First-principles data

ωB97X-D3(BJ) run on gaseous Si(OMe)4, name: tetramethoxysilane finished: zero-point energy = 4.699 eV
DFT (r2SCAN) run on orthorhombic PtSi (space group Pnma), freestanding 0.56 nm (100) film, 8 atomic layers, both faces Si-terminated and cut 0.96 Å above the next Pt layer, 300 K, current along [001] (remark: not checked against measurements) finished: ballistic conductance per width = 5.08 G₀/nm, ballistic conductance per cross-sectional area = 0.701 ×10¹⁵ S/m², ratio to the bulk's ballistic conductance per area = 1.79, ratio to the bulk's conductivity (at the same constant relaxation time) = 1.25
transition-state theory on rev-vdW-DF2//r2SCAN+rVV10 run on OH,H-co-terminated Si(100)-(2×1), one OH and one H per dimer, with same-side placement of every OH in the row, etch step (*Si)2(*SiH)Si(OH) + HCl(g) → (*Si)2(*SiH)SiCl + H2O(g) (HCl replacing OH), 1.18 nm² cell (remark: r2SCAN+rVV10 missed its lab check on barriers) finished: log10 of the rate of crossing the barrier in s⁻¹ (from the gas at 1 Torr, per free site, 25 °C) = -0.6, log10 of the rate of crossing the barrier in s⁻¹ (from the gas at 1 Torr, per free site, 250 °C) = 0.5, log10 of the rate of crossing the barrier in s⁻¹ (from the gas at 1 Torr, per free site, 600 °C) = 1.2, log10 of the rate constant of crossing the barrier in s⁻¹ (from the adsorbed state, 25 °C) = 1.7, log10 of the rate constant of crossing the barrier in s⁻¹ (from the adsorbed state, 250 °C) = 6.2, log10 of the rate constant of crossing the barrier in s⁻¹ (from the adsorbed state, 600 °C) = 8.6
HSE06-D3(BJ)//r2SCAN+rVV10 run on CuCl₂(001) surface, reaction CuH2* → Cu vacancy + CuH2(g) at a top Cu atom (originally bonded to 4 Cl), 1.67 nm² cell (remark: not checked against measurements; a lower magnetic state may exist; a state may be metastable; an electron also moves, which the equation doesn't show; electrons also move or pair; includes a rearrangement of the surface; its electronic state is in doubt) finished: desorption energy of the etch product = 4.44 eV
BEEF-vdW on rescaled rev-vdW-DF2 geometries run on Mo(100) with one Mo atom 1.4 Å below the surface replaced by Ga (remark: the same calculation in rev-vdW-DF2 missed its lab check on pure metals; reference state: run without spin, though it may be magnetic) finished: segregation energy (from the like site 4.6 Å deep, negative if this site is favored) = 0.05 eV
dielectric-dependent range-separated hybrid r2SCAN run on Se-site Sn in free-standing 1T-SnSe₂ single layer finished: highest stable charge = 2 e, lowest stable charge = -1 e
rev-vdW-DF2 run on BH3 adsorbed on bare W(110), coverage 0.88 per nm², intact (remark: the same calculation in r2SCAN+rVV10 missed its lab check) finished: adsorption energy (against half a free B2H6 molecule) = -2.14 eV
r2SCAN+rVV10 run on clean α-Al₂O₃(0001), top Al atom (originally bonded to 3 O) carrying 3 Cl and 1 PMe3 (the surface has 3 H on its O atoms), 1.37 nm² cell (remark: a state may be metastable) finished: Bader charge of the Al atom = 2.45 e, total Bader charge of the ligands = -2.42 e, outward displacement of the Al atom = 2.08 Å, length of the Al atom's shortest bond to the surface = 1.78 Å, number of the Al atom's remaining bonds to the surface = 1
B3LYP-D4/C-PCM run on the first transition state in the aqueous cleavage of the Si-O bond of Si(NHSiH3)2(OH)-OSiH3 (a cluster model of silicon oxynitride) by water, 3 further explicit waters, in pure water, associative path; at this point: Si-O forms and 2 H transfers finished: Si-O distance (bond to the leaving group) = 1.768 Å, magnitude of the imaginary frequency = 691 cm-1, Si-O distance (forming bond) = 1.829 Å, angle between the forming bond and the bond to the leaving group = 177 degrees
HSE06 (relaxed in HSE06) run on interstitial H in amorphous Ga-Zn-O with an Ga/Zn atomic ratio of 1/2, 156-atom sample no. 5, Fermi level at the conduction band minimum, against ½H2 (remark: a learned potential made the glass; the activation energy is too high, to judge by measurements) finished: lowest formation energy plus long-range migration barrier (charge +1) = 0.88 eV
r2SCAN-D4/SMD//B3LYP-D4 run on aqueous cleavage of the Si-Si bond of Si(OH)-Si at a corner of a ten-atom cage cut from silicon and capped with H, as on a (111) face (a cluster model of silicon) by HF, 3 further explicit waters, etchant at 1 mol/L, associative path (remark: this method missed its lab check; rough, as its top isn't a saddle) finished: Gibbs energy barrier at 25 °C (largest rise from the reactants or any minimum reached first) = 86.4 kJ/mol, log10 of the Eyring rate per bond in s⁻¹ (25 °C, 1 mol/L of etchant) = -2.3
ωB97M-V/C-PCM//B3LYP-D4 run on the aqueous cleavage of the Ge-H bond of GeH(GeH3)2-H (a cluster model of germanium) by two HF, 3 further explicit waters, etchant at 1 mol/L, its parts already together, direct path with no adduct (remark: this method missed its lab check; the change with temperature is unreliable; ωB97M-V's barriers for Ge and SiGe are far above those from measured etch rates) finished: log10 of the Eyring rate per bond in s⁻¹ (80 °C, 1 mol/L of preassociated etchant) = -11.3